compound; space group; case; theory; result
NbN (niobium nitride); P-6m2; gold diffusion by exchange with a vacancy, occupying the N lattice site, associated with a missing N atom; r²SCAN; "net Bader charge of the Au atom in the transition state -0.87 e; magnetic moment of Au at the transition state 0 μB; transition-state relaxation volume 20.3 Å3; d_min(Au-N) at the TS 2.15 Å; d_min(Au-Nb) at the TS 2.39 Å"
RuTi; Pm-3m; Au_Ti center; r²SCAN; "partial charge on gold from Bader analysis -0.84 e; atomic magnetic moment of gold 0 μB; Ω_rel 2.5 Å3; d_min(Au-Ru) 2.76 Å; d_min(Au-Ti) 2.97 Å"